Calculated properties

1. Ba2Bi2O2Te3 [C2/m], at 600 K: r²SCAN+rVV10 frequency below which heat is carried (50%) 35 cm-1, frequency below which heat is carried (90%) 131 cm-1
2. TlTmS$_2$ [R$\bar{3}$m]: r²SCAN+rVV10 rms displacement at 298 K (Tl, c) 0.159 Å, rms displacement at 298 K (Tl, perpendicular to c) 0.142 Å, rms displacement at 298 K (Tm, c) 0.096 Å, rms displacement at 298 K (Tm, perpendicular to c) 0.080 Å, rms displacement at 298 K (S, c) 0.094 Å, rms displacement at 298 K (S, perpendicular to c) 0.090 Å
3. RbLiS [P4/nmm], electrons in the conduction band: r²SCAN + SOC Seebeck coefficient at 300 K (doping 1e+18 per cm³) -361 μV/K, Seebeck coefficient at 300 K (doping 1e+19 per cm³) -175 μV/K, Seebeck coefficient at 300 K (doping 1e+20 per cm³) -52 μV/K
4. Cu2WTe4 [P-42m], at 300 K: r²SCAN+rVV10 lattice thermal conductivity 3.2 W/(m K), isotopically pure lattice thermal conductivity 3.3 W/(m K), lattice thermal conductivity in 100 nm grains 1.9 W/(m K), lattice thermal diffusivity 2.3 mm²/s, isochoric heat capacity 1.40 MJ/(m³ K), heat capacity weighted anharmonic linewidth percent of frequency 1.0
5. BaLa$_2$(TeO$_6$)(O$_2$) [P$\bar{1}$]: r2SCAN meta-GGA rms displacement along one axis at 0 K (Ba) 0.042 Å, rms displacement along one axis at 0 K (La) 0.033 Å, rms displacement along one axis at 0 K (Te) 0.031 Å, rms displacement along one axis at 0 K (O) 0.065 Å
6. SrMg$_3$(CO$_3$)$_4$ [R32]: r2SCAN meta-GGA (remark: signs depend on the cell's orientation) piezoelectric stress coefficient (e11) 0.47 C/m², piezoelectric stress coefficient (e14) -0.20 C/m²
7. LuY7O12 [I212121]: r2SCAN meta-GGA electron Frohlich coupling 1.90, electron polaron binding 142 meV, electron polaron mass 0.78 m_e, mean longitudinal polar phonon 73 meV
8. BaSn$_2$O$_3$ [C2/c]: HSE06 + SOC undoped conductivity over relaxation time (900 K) 0.00031 ×10¹⁸ per Ω m s
9. Zn$_5$Se$_4$S [R3m]: r²SCAN + SOC undoped conductivity over relaxation time (a, 900 K) 6.5e-05 ×10¹⁸ per Ω m s, undoped conductivity over relaxation time (c, 900 K) 5.5e-05 ×10¹⁸ per Ω m s
10. Sr3Al4O9 [P-1], electrons: HSE06 + SOC Seebeck coefficient at 900 K (doping 1e+18 per cm³) -528 μV/K, Seebeck coefficient at 900 K (doping 1e+19 per cm³) -331 μV/K, Seebeck coefficient at 900 K (doping 1e+20 per cm³) -151 μV/K
11. wurtzite-derived ZnSiN$_2$: r2SCAN meta-GGA rms displacement along one axis at 0 K (Zn) 0.039 Å, rms displacement along one axis at 0 K (Si) 0.038 Å, rms displacement along one axis at 0 K (N) 0.048 Å
12. hcp Co [P6$_3$/mmc]: DFT (PBEsol) electron phonon coupling lambda (carriers by spin, minority) 0.54, transport electron phonon coupling (carriers by spin, minority) 0.58